GeF₂ [#62] by r²SCAN+D4 => total magnetic moment per atom 0.00 μB per atom